GaF₃(01-12) with a single extra GaF₃ formula unit, reaction Ga* + 3 F* + Ga(NMe2)3(g) → GaF2(NMe2)(g) + GaF(NMe2)2(g) at the added Ga atom (originally bonded to 6 F), periodic surface cell, 2.01 nm² in area / HSE06-D3(BJ)//r²SCAN+rVV10 (remark: r2SCAN+rVV10 missed its lab check on which materials etch) / ΔE_overall per atom removed: 1.99 eV
HfF4(100), reaction Hf* + 4 F* + 4 CH3COOH(g) → Hf vacancy + Hf(CH3COO)4(g) + 4 HF(g) at a top Hf atom (originally bonded to 6 F), 1.52 nm² cell / HSE06-D3(BJ)//r²SCAN+rVV10 (remark: r2SCAN+rVV10 missed its lab check on which materials etch) / ΔE_overall per atom removed: 3.58 eV
α-AlF₃(11-20) slab, reaction Al* + 3 F* + 2 SiBr4(g) → Al vacancy + AlFBr2(g) + 2 SiFBr3(g) at a top Al atom (originally bonded to 5 F), periodic surface cell, 1.39 nm² in area / ωB97M-V//r²SCAN+rVV10 (remark: r2SCAN+rVV10 missed its lab check on which materials etch) / ΔE_overall per atom removed: 3.42 eV
SnF₄ (001) surface, reaction Sn* + 4 F* + 2 HBr(g) → Sn vacancy + SnF2Br2(g) + 2 HF(g) at a top Sn atom (originally bonded to 6 F), periodic surface cell, 1.65 nm² in area / RPBE//r²SCAN+rVV10 (remark: r2SCAN+rVV10 missed its lab check on which materials etch) / ΔE_overall per atom removed: 0.35 eV
ScF₃(100) slab at its fivefold-coordinated site, reaction Sc* + 3 F* + 2 PEt3(g) → Sc vacancy + ScF3(PEt3)2(g) at a top Sc atom (originally bonded to 5 F), periodic surface cell, 1.62 nm² in area / HSE06-D3(BJ)//r²SCAN+rVV10 (remark: not checked against measurements; includes a rearrangement of the surface; the vacancy's form may be peculiar to r2SCAN+rVV10) / ΔE_overall per atom removed: 3.41 eV